Calculated properties

amorphous HfO2 with 6.7 OH/nm², reaction O-[C3H9Si]* + Hf(OiPr)4 → O-Hf(OiPr)3* + [C3H9Si]OiPr (Hf(OiPr)4 = tetraisopropoxohafnium) at a full inhibitor layer of (dimethylamino)trimethylsilane (bound by SiMe3(NMe2) + H* → SiC3H9* + C2H7N; 2.5 per nm²), lateral cell area 1.19 nm², under 10 Pa of gas / transition-state theory on HSE06-D3(BJ)//r2SCAN+rVV10 (remark: not checked against measurements; crowded by its periodic images; one patch of a glass that a learned potential made; with estimated vibrations) / log10 of the rate constant from the adsorbed state in s⁻¹ at 250 °C: -5.0